Calculated properties

formula; space group; method; result
ordered Mg₀.₅Cd₀.₅S; I4̄2d, #122; HSE06 hybrid DFT; "calculated least direct gap 3.22 eV; calculated band gap with spin-orbit coupling 3.20 eV; density 3.48 g/cm³; energy above competing phases 12 meV/atom"
Sr₁₈PdTi₆Ge₂O₃₆; Fmmm, #69; HSE06 hybrid DFT; calculated band gap 2.74 eV